{"formula": "In2Au4MgBa", "sg": "R-3m, no. 166", "xc": "r²SCAN", "mean Bader charge (Ba) [e]": 1.34, "mean Bader charge (Mg) [e]": 1.63, "mean Bader charge (Au) [e]": -1.02, "mean Bader charge (In) [e]": 0.56}
{"formula": "Y6CuBi2", "sg": "P-62m", "xc": "r2SCAN+rVV10", "mean Bader charge (Y) [e]": 1.18, "mean Bader charge (Cu) [e]": -2.76, "mean Bader charge (Bi) [e]": -2.15}
{"formula": "Ga4PdRuSc2", "sg": "Amm2, no. 38", "xc": "r²SCAN", "mean Bader charge (Sc) [e]": 1.59, "mean Bader charge (Ru) [e]": -1.25, "mean Bader charge (Pd) [e]": -1.21, "mean Bader charge (Ga) [e]": -0.18}
{"formula": "Np2Tl3KTe6", "sg": "C2/m, no. 12", "xc": "r2SCAN+rVV10", "mean Bader charge (K) [e]": 0.78, "mean Bader charge (Tl) [e]": 0.49, "mean Bader charge (Np) [e]": 1.65, "mean Bader charge (Te) [e]": -0.92}
{"formula": "UBi6S12", "sg": "R-3, no. 148", "xc": "r2SCAN+rVV10", "mean Bader charge (Bi) [e]": 1.45, "mean Bader charge (U) [e]": 2.19, "mean Bader charge (S) [e]": -0.91}
{"formula": "Mg3ZrAu2", "sg": "Pmc21", "xc": "r²SCAN", "mean Bader charge (Mg) [e]": 1.52, "mean Bader charge (Zr) [e]": 1.10, "mean Bader charge (Au) [e]": -2.84}
{"formula": "CsNaNpF6", "sg": "P-31c", "xc": "r2SCAN+U", "mean Bader charge (Cs) [e]": 0.95, "mean Bader charge (Na) [e]": 0.91, "mean Bader charge (Np) [e]": 2.77, "mean Bader charge (F) [e]": -0.77}
{"formula": "PuTl2KF6", "sg": "P-1, no. 2", "xc": "r2SCAN+U", "mean Bader charge (K) [e]": 0.89, "mean Bader charge (Tl) [e]": 0.86, "mean Bader charge (Pu) [e]": 2.28, "mean Bader charge (F) [e]": -0.82}
{"formula": "AuCu4Ni", "sg": "C2/m, no. 12", "xc": "r²SCAN", "mean Bader charge (Ni) [e]": 0.02, "mean Bader charge (Cu) [e]": 0.14, "mean Bader charge (Au) [e]": -0.57}
{"formula": "GaZn3Ba2", "sg": "Cm, no. 8", "xc": "r²SCAN", "mean Bader charge (Ba) [e]": 1.20, "mean Bader charge (Zn) [e]": -0.55, "mean Bader charge (Ga) [e]": -0.74}
{"formula": "AgNiSb2", "sg": "P-3m1, no. 164", "xc": "r²SCAN", "mean Bader charge (Ni) [e]": -0.23, "mean Bader charge (Ag) [e]": -0.01, "mean Bader charge (Sb) [e]": 0.12}
{"formula": "Ga3O7As", "sg": "R3m, no. 160", "xc": "r²SCAN", "mean Bader charge (Ga) [e]": 2.03, "mean Bader charge (As) [e]": 2.92, "mean Bader charge (O) [e]": -1.29}
{"formula": "Zn3IrNi12", "sg": "P4/mmm, no. 123", "xc": "r²SCAN", "mean Bader charge (Ni) [e]": -0.04, "mean Bader charge (Ir) [e]": -0.50, "mean Bader charge (Zn) [e]": 0.31}
{"formula": "Ca2SrGeN", "sg": "P4/mmm, no. 123", "xc": "r²SCAN", "mean Bader charge (Sr) [e]": 1.33, "mean Bader charge (Ca) [e]": 1.37, "mean Bader charge (Ge) [e]": -2.07, "mean Bader charge (N) [e]": -2.01}
{"formula": "Ga3Pd5La2", "sg": "Ibam, no. 72", "xc": "r²SCAN", "mean Bader charge (La) [e]": 1.61, "mean Bader charge (Pd) [e]": -0.78, "mean Bader charge (Ga) [e]": 0.22}
{"formula": "Al4RhEuSi2", "sg": "P4/mmm, no. 123", "xc": "r²SCAN", "mean Bader charge (Eu) [e]": 1.29, "mean Bader charge (Rh) [e]": -4.34, "mean Bader charge (Al) [e]": 1.75, "mean Bader charge (Si) [e]": -1.98}
{"formula": "Ga2CuRh4Mg", "sg": "P4/mmm, no. 123", "xc": "r²SCAN", "mean Bader charge (Mg) [e]": 1.61, "mean Bader charge (Rh) [e]": -0.73, "mean Bader charge (Cu) [e]": 0.22, "mean Bader charge (Ga) [e]": 0.54}
{"formula": "YbGeBr4", "sg": "P2/m, no. 10", "xc": "r2SCAN+rVV10", "mean Bader charge (Yb) [e]": 1.56, "mean Bader charge (Ge) [e]": 0.97, "mean Bader charge (Br) [e]": -0.63}
{"formula": "TcPb3O6", "sg": "Cmc21, no. 36", "xc": "r2SCAN+rVV10", "mean Bader charge (Pb) [e]": 1.38, "mean Bader charge (Tc) [e]": 2.32, "mean Bader charge (O) [e]": -1.08}
{"formula": "CsTl2PuBr6", "sg": "P21/c", "xc": "r2SCAN+U", "mean Bader charge (Cs) [e]": 0.87, "mean Bader charge (Tl) [e]": 0.71, "mean Bader charge (Pu) [e]": 1.95, "mean Bader charge (Br) [e]": -0.71}
{"formula": "GaCd2Pd", "sg": "P63/mmc, no. 194", "xc": "r²SCAN", "mean Bader charge (Pd) [e]": -0.78, "mean Bader charge (Cd) [e]": 0.26, "mean Bader charge (Ga) [e]": 0.26}
{"formula": "Ni2Hf4AsP", "sg": "Pm, no. 6", "xc": "r²SCAN", "mean Bader charge (Hf) [e]": 1.52, "mean Bader charge (Ni) [e]": -1.43, "mean Bader charge (As) [e]": -1.55, "mean Bader charge (P) [e]": -1.69}
{"formula": "Tm2HoRb3O6", "sg": "C2/m, no. 12", "xc": "r²SCAN", "mean Bader charge (Rb) [e]": 0.81, "mean Bader charge (Ho) [e]": 2.12, "mean Bader charge (Tm) [e]": 2.14, "mean Bader charge (O) [e]": -1.47}
{"formula": "V2IrPt5", "sg": "Amm2", "xc": "r²SCAN", "mean Bader charge (V) [e]": 1.43, "mean Bader charge (Ir) [e]": -0.39, "mean Bader charge (Pt) [e]": -0.49}